Calculated properties

## orthorhombic SiH3Cl in No. 36, at 4 gigapascals
rVV10 results
atomic volume: 12.4 Å3/atom

## Zr2RuZn in P4/mmm
DFT-r2SCAN results
atomic volume: 17.9 Å3/atom

## LaIr in P63/mmc
DFT-r2SCAN results
atomic volume: 25.1 Å3/atom

## ScPdIn in Cmcm
SevenNet-0 (machine-learned potential) results
atomic volume: 19.5 Å3/atom

## tetragonal Y2SbAs in No. 123
PET-OMAD-S (machine-learned potential) results
atomic volume: 26.2 Å3/atom

## cubic Ra2LaMoO6 in No. 225
PET-MAD-S 1.6 (machine-learned potential) results
atomic volume: 16.4 Å3/atom

## trigonal FrLi3S2 in No. 164
BLYP+D4+SOC results
atomic volume: 33.5 Å3/atom

## monoclinic Ti4SiGe3 in No. 8
DFT (LDA) results
atomic volume: 14.9 Å3/atom

## tetragonal Y3AuZn2 in No. 123
MACE-MPA-0 (machine-learned potential) results
atomic volume: 23.1 Å3/atom

## tetragonal Ni2CuGa in No. 123
DFT-PBEsol results
atomic volume: 11.2 Å3/atom

## CaRuPdIn in F-43m
HISS+SOC results
atomic volume: 18.0 Å3/atom

## NbIr2 in I4/mmm
DFT (LDA) results
atomic volume: 15.2 Å3/atom

## monoclinic Ni10SnGe in No. 12
DFT-HSE06 results
remark: doubtful: it relaxed to a cell whose proportions differ from the given one's by over 8%
atomic volume: 11.9 Å3/atom

## CsInS2 in I-4m2
DFT-r2SCAN results
atomic volume: 29.6 Å3/atom

## tetragonal Au6LiAgZn4 in No. 139
DFT-r2SCAN results
atomic volume: 15.9 Å3/atom

## Zr6PtSb2 in P-62m, +3.6% biaxial strain in the (11-20) plane
DFT-PBEsol results
atomic volume: 22.2 Å3/atom